zinc silicon nitride (P3m1); PET-OMat-S (machine-learned potential); enthalpy of formation -0.5 eV/atom